Simulation summary

We ran HISS on Co4Pd2PtMn2 (space group C2/m) (remark: doubtful: it includes the strain energy of another functional's geometry) and found that its energy of mixing from Co4Pd3Mn2 and Co4Pt3Mn2 in the C2/m structure is -1.960 meV/atom.